DFT-r2SCAN predicts that substitutional C at the N site in an amorphous HfO2 stack between TiN(001) electrodes with 5.2 extra O/nm² (at interface 1 in the electrode's terminating plane, bound to 1 Hf + 5 Ti, defect density 8.6×10¹³ per cm²) (remark: one site in one model) has a nearest-neighbour distance of the C atom (C–Ti) of 2.100 Å and a net Bader charge of the C atom of -1.82 e.